formula, space group, case, method, remark, result
the reaction CH3NC(CH3)N* → CH3CNCH3* + N* on Ni/Si-terminated NiSi(010) (axes b < a < c), -, -, optB88-vdW//rev-vdW-DF2, not checked against measurements, ΔEr (each adsorbed species calculated separately) -0.48 eV
bare amorphous HfO2, -, "ligand transfer O* + BF3 → O-BF2* + F*, which hands F to a top Hf atom (originally bonded to 5 O), 1.19 nm² cell", r2SCAN+rVV10, not checked against measurements; one patch of a glass that a learned potential made, "product energy with respect to the separated reactants -2.73 eV; reaction energy relative to the separated reactants, at the most favorable site found -3.52 eV"
amorphous In-Ga oxide (In:Ga = 1:5), -, "O atom (neighbours Ga at 1.83 Å (which has 3 O), Ga at 1.90 Å (4 O), In at 2.15 Å (5 O); 3.0 Å from the defect) at an O vacancy holding one H (charge +1; as H on metal; the missing O was bonded to 3 Ga; nearest metals Ga at 1.9 Å, Ga at 2.2 Å, Ga at 2.5 Å, Ga at 3.4 Å and Ga at 3.4 Å)", r²SCAN, "not checked against measurements; a learned potential made the glass; includes a lasting rearrangement of the glass; without the cell's charged background, about 0.2 eV higher per unit of positive charge; with the core hole its sign may differ", initial-state O 1s core-level binding energy shift relative to the O average in the defect-free film -0.19 eV; initial-state ΔBE(O 1s) vs. the same atom without the defect 0.66 eV
a-GaZnO (Ga:Zn = 1:2), -, "O atom (neighbours Ga at 1.86 Å (which has 4 O), Ga at 1.94 Å (5 O), Zn at 2.10 Å (4 O)), melt-quench model no. 6, without defects, 1 eV smearing, energy calibration from the experimental ZnO peak position", r2SCAN with half a core hole, such values missed their lab check; a learned potential made the glass, oxygen K-edge XAS onset (0.25 Mb cross-section threshold) 532.23 eV; center of mass of the O K-edge XAS spectrum between 528 and 548 eV 538.72 eV; position of the 1st of 3 absorption peaks at the O K edge 534.9 eV; O K-edge absorption peak energy (2nd of 3 peaks) 537.2 eV; energy position of peak 3 of 3 in the O K-edge absorption spectrum 542.4 eV
bare NiAl(110) surface, -, "ordered monolayer of the phosphonic acid C12H27O3P (R-PO(OH)2 → RPO3* + H2, R = dodecyl), molecules packed at 4.33 per nm², 1 to a cell", rev-vdW-DF2, this kind of calculation missed its lab check; such changes were mostly too negative, ΔWF upon coating -2.05 eV
the reaction SiHCl3* → SiCl3* + H* on Si-terminated C54-TiSi2(111) precovered with 8.8 Br per nm², -, 1.36 nm² cell, optB88-vdW//rev-vdW-DF2, the same calculation in rev-vdW-DF2 missed its lab check on clean surfaces' barriers; the layer has a lower arrangement that the search missed; the surface itself rearranges; the search may have missed a lower arrangement of the layer; may include a further rebuilding of the surface; the layer is metastable; the clean surface's value is doubtful, "TS energy shift, covered minus clean surface, gas-referenced 1.60 eV"
single V atom on unsupported 1H-phase MoSe2 monolayer with one Mo atom removed, -, -, HSE06+rVV10 on r2SCAN+rVV10 geometries, not checked against measurements; a trap on the path costs more to leave; leaving the opening costs more; this method shows no barrier at that structure, "ΔE‡ for passage through the sheet, relative to the landing site -0.02 eV"
hydroxylated α-Al2O3(0001) (15.3 bridging OH/nm²), -, "band of the bend of OH bonded to two Al (the lower in wavenumber of 2 such; 2 modes per cell) at the reacting site before the step O-H* + RuCp2 → O-Ru(C5H5)* + CpH, cell area 1.4 nm²", r2SCAN+rVV10, "not checked against measurements; less sure, as it couples to atoms that were held", surface-normal component of the infrared intensity per cell 2.6 km/mol
a-GaZnO (Ga:Zn = 1:5), -, "O atom (neighbours Ga at 1.85 Å (which has 4 O), Zn at 1.93 Å (4 O), Zn at 1.93 Å (4 O)), melt-quench model no. 4, without defects, 1 eV smearing, energy calibration from the experimental ZnO peak position", r2SCAN with a full core hole, such values missed their lab check; a learned potential made the glass, oxygen K-edge XAS onset (0.25 Mb cross-section threshold) 532.07 eV; center of mass of the O K-edge XAS spectrum between 528 and 548 eV 538.58 eV; position of the 1st of 2 absorption peaks at the O K edge 535.1 eV; O K-edge absorption peak energy (2nd of 2 peaks) 537.7 eV
a single Ti adatom on Ni(100), -, -, r2SCAN+rVV10, this method missed its lab check on barriers, hopping diffusion barrier E_hop along the lowest-barrier direction 0.526 eV; activation barrier for atomic exchange between the adatom and the surface layer 1.173 eV
wurtzite AlN, P63mc, "Ta on Al's site, charge +1, spin 1/2, about Cs symmetry", r2SCAN on HSE06 geometries, -, N↑ − N↓ summed over all Al atoms 0.11 electrons; N↑ − N↓ summed over all N atoms 0.23 electrons; N↑ − N↓ summed over all Ta atoms 0.66 electrons
"CO2/wurtzite ZnO(10-10) adsorption system, fluorinated surface with 11.9 fluorine atoms/nm²", -, "non-dissociative adsorption, θ = 0.75 nm⁻²", r2SCAN+rVV10, "the surface is metastable, as it has a lower form", net QTAIM charge of the adsorbate 0.00 e; vacuum energy level shift on adsorption -0.12 eV